Calculations on the oxygen vacancy near the interface between amorphous Al$_2$O$_3$ and ZnO(11$\bar{2}$0) (a-Al$_2$O$_3$ side, 3.5 Å from interface 2, site with 3 Al nearest neighbors) with r²SCAN (remark: one site in one model; shallow levels aren't counted; a nearby site is lower; a lower state of another sort isn't counted; a lower structure may be missing) yield a charge state stable throughout the band gap of ZnO of 2 e.